When the cesium indium chloride CsInCl<sub>2</sub> (Cmcm) is calculated with r2SCAN, the directional harmonic mean hole mass ⟨1/m<sub>h</sub>*⟩⁻¹ is 0.636 mₑ.
When ordered Zr<sub>0.25</sub>Ti<sub>0.75</sub>O<sub>2</sub> (Immm) is calculated with PBE, the directional harmonic mean hole mass ⟨1/m<sub>h</sub>*⟩⁻¹ is 2.304 mₑ.
When the tin telluride SnTe (P6<sub>3</sub>/mmc) is calculated with optB86b-vdW, the directional harmonic mean hole mass ⟨1/m<sub>h</sub>*⟩⁻¹ is 0.097 mₑ. Measurements on SnTe (distorted NaCl) find a hole mass of 0.07 m_e.
When GeSi3 (Cm) (+0.5% uniaxial strain along [100]) is calculated with GFN1-xTB (tight binding), the directional harmonic mean hole mass ⟨1/m<sub>h</sub>*⟩⁻¹ is 0.256 mₑ, the strain energy is 0.206 meV per atom and the uniaxial stress σ (positive in tension) is 0.577 GPa.
When cubic perovskite PbTiO<sub>3</sub> is calculated with PBE, the directional harmonic mean hole mass ⟨1/m<sub>h</sub>*⟩⁻¹ is 0.449 mₑ.
When Au2BiScO4 (P-3m1) (on the lattice of Au2BiGaO4) is calculated with vdW-DF-cx, the directional harmonic mean hole mass ⟨1/m<sub>h</sub>*⟩⁻¹ is 0.419 mₑ.
We ran PBE on ordered Cd<sub>0.2</sub>Zn<sub>0.8</sub>S (I-4m2) and found that its directional harmonic mean hole mass ⟨1/m<sub>h</sub>*⟩⁻¹ is 0.360 mₑ, its G<sub>H</sub> is 28.43 GPa, its VRH Young's modulus is 74.56 GPa, its elastic stiffness constant C<sub>11</sub> is 111.4 GPa and its elastic stiffness constant C<sub>12</sub> is 30.34 GPa.
When the lithium tin tungsten oxide Li<sub>2</sub>SnWO<sub>6</sub> (P4/m) (under an applied pressure of 5 GPa) is calculated with LAK, the directional harmonic mean hole mass ⟨1/m<sub>h</sub>*⟩⁻¹ is 1.671 mₑ.
When Cd<sub>3</sub>PbS<sub>3</sub>Se (P3m1) (in the Cd<sub>3</sub>HgS<sub>3</sub>Se lattice) is calculated with PBEsol, the directional harmonic mean hole mass ⟨1/m<sub>h</sub>*⟩⁻¹ is 0.964 mₑ.
We ran LDA on ZrHfO4 (I-4m2) (remark: doubtful) and found that its directional harmonic mean hole mass ⟨1/m<sub>h</sub>*⟩⁻¹ is 1.108 mₑ.
When SnMgSeTe (P3m1) is calculated with r2SCAN, the directional harmonic mean hole mass ⟨1/m<sub>h</sub>*⟩⁻¹ is 0.174 mₑ.
When the cesium indium oxide CsInO<sub>2</sub> (P6<sub>3</sub>/mmc) (under an applied pressure of 8 GPa) is calculated with PBEsol, the directional harmonic mean hole mass ⟨1/m<sub>h</sub>*⟩⁻¹ is 0.904 mₑ.
We ran PBEsol on a two-dimensional structure of tin zinc telluride SnZnTe<sub>2</sub> and found that its directional harmonic mean hole mass ⟨1/m<sub>h</sub>*⟩⁻¹ is 0.182 mₑ.
We ran LDA on T2-MgAl2C2 (P-3m1) (-2.4% biaxial strain in the (11-20) plane) (remark: doubtful) and found that its directional harmonic mean hole mass ⟨1/m<sub>h</sub>*⟩⁻¹ is 0.632 mₑ.
When ordered Ba<sub>0.5</sub>Sr<sub>0.5</sub>HfO<sub>3</sub> (P4/mmm) (+1% uniaxial deformation along [110]) is calculated with RPBE (remark: doubtful), the directional harmonic mean hole mass ⟨1/m<sub>h</sub>*⟩⁻¹ is 1.312 mₑ.
When Ga<sub>6</sub>PAs<sub>5</sub> (P3m1) (in the Al<sub>6</sub>PAs<sub>5</sub> lattice) is calculated with PBEsol, the directional harmonic mean hole mass ⟨1/m<sub>h</sub>*⟩⁻¹ is 0.082 mₑ.
When MgIn2HfO6 (P-3m1) (+1.5% uniaxial strain along [11-20]) is calculated with r2SCAN (remark: doubtful), the directional harmonic mean hole mass ⟨1/m<sub>h</sub>*⟩⁻¹ is 1.707 mₑ.
We ran PBE on InGa<sub>2</sub>PAs<sub>2</sub> (Imm2) ((001)-plane biaxial strain: -1%) and found that its directional harmonic mean hole mass ⟨1/m<sub>h</sub>*⟩⁻¹ is 0.085 mₑ.
When Ga5P2As3 (R3m) (+0.75% uniaxial strain along [11-20]) is calculated with PBE+D3(BJ), the directional harmonic mean hole mass ⟨1/m<sub>h</sub>*⟩⁻¹ is 0.125 mₑ.
We ran r2SCAN on BaTiO2S (Pm) (-0.8% uniaxial strain along [010]) and found that its directional harmonic mean hole mass ⟨1/m<sub>h</sub>*⟩⁻¹ is 0.724 mₑ.
We ran PBE on ordered Ga<sub>0.5</sub>Al<sub>0.5</sub>P (P-4m2) and found that its directional harmonic mean hole mass ⟨1/m<sub>h</sub>*⟩⁻¹ is 0.277 mₑ.
When Ga<sub>3</sub>PAsSb (Imm2) (+1.2% uniaxial deformation along [001]) is calculated with PBE+D3, the directional harmonic mean hole mass ⟨1/m<sub>h</sub>*⟩⁻¹ is 0.085 mₑ.
When ordered In<sub>4</sub>Ge<sub>0.5</sub>Si<sub>0.5</sub>O<sub>8</sub> (P-1) (under an applied pressure of 6 GPa) is calculated with TPSS (remark: doubtful), the directional harmonic mean hole mass ⟨1/m<sub>h</sub>*⟩⁻¹ is 5.031 mₑ.
We ran revPBE+D3(BJ) on a two-dimensional structure of O<sub>3</sub>Br (remark: doubtful) and found that its directional harmonic mean hole mass ⟨1/m<sub>h</sub>*⟩⁻¹ is 8.782 mₑ.